Calculated properties

Task: estimate the r²SCAN molecular dynamics result for the recoil ejection of SiI from the surface of H/Si(100)-(2×1) (1 H per dimer atom, then H → I at 6.8 nm⁻²) (kick along the outward normal to the group SiI as a whole, which has 3 Si-Si bonds to the surface and whose Si lies 2.45 Å below the highest atom, 1.18 nm² cell at 0 K, one trajectory after a recoil of 27.43 eV, the departing fragment being the kicked atoms with any ligands that hung on them, less any that have broken away).
Answer: F_max, restoring force on the departing fragment 4.29 eV/Å and height of the departing fragment above its starting position at the greatest restoring force 1.13 Å